{"compound": "GaPt6W", "space_group": "P4/mmm", "method": "HSE06", "density of states within about 0.2 eV of the Fermi level [states/eV per atom]": 0.383}
{"compound": "GaTa2Si", "space_group": "P6_3/mmc", "method": "SCAN", "density of states within about 0.2 eV of the Fermi level [states/eV per atom]": 0.534}
{"compound": "Zn2CoY3", "space_group": "P4/mmm", "method": "LDA", "remark": "doubtful: the average over energy may be far from the value at the Fermi level itself, and can even change the other way", "density of states within about 0.2 eV of the Fermi level [states/eV per atom]": 0.840}
{"compound": "nickel(III) oxide (Ni2O3)", "space_group": "R-3m", "system": "pressure: 4.5 GPa", "method": "r2SCAN+rVV10", "density of states within about 0.2 eV of the Fermi level [states/eV per atom]": 0.350}